DFT results

Q: What does r2SCAN meta-GGA give for a Sb dopant on a Si site (SbSi) in wurtzite-stannite Cu2CdSiS4 (1 in every 4 substituted)?
A: The energy of substitution is 2.68 eV.

Task: estimate the r2SCAN+SOC result for a Sn dopant on a Ga site (SnGa) in Sr2RhGa (space group R3m) (1 in every 7 substituted) (remark: doubtful: it includes the strain energy of another functional's geometry).
Answer: energy of substitution 0.21 eV

Task: estimate the rev-vdW-DF2 result for a Pb dopant on a Ga site (PbGa) in TiNbMoGa (space group P4mm) (1 in every 8 substituted) (remark: doubtful: it includes the strain energy of another functional's geometry).
Answer: energy of substitution 1.99 eV

Q: What does r2SCAN+rVV10 give for an Au dopant on a Ta site (AuTa) in C15 TaCr2 (1 in every 8 substituted)?
A: The energy of substitution is 1.22 eV.

Task: estimate the rVV10 result for a Ta dopant on a Hf site (TaHf) (site 3 of 4) in ordered HfS0.25Se0.75Te (space group Pm) (1 in every 8 substituted).
Answer: energy of substitution 1.94 eV

Task: estimate the HSE06+D3(BJ) result for Bi substituting for Sn in Hf2ZrSnSe8 (space group P3m1) (1 in 4) (remark: doubtful: it includes the strain energy of another functional's geometry).
Answer: energy of substitution 1.28 eV

Task: estimate the r2SCAN+rVV10 result for Co at a substitutional site (CoSi) in silicon (space group Ia-3) (1 in every 64 substituted) (remark: doubtful).
Answer: energy of substitution 1.04 eV

Q: What does PET-OMat-S (machine-learned potential) give for an Ag dopant on a Ru site (AgRu) in YRu2Ga2C (space group P4/mmm) (1 in every 8 substituted)?
A: The energy of substitution is 2.52 eV.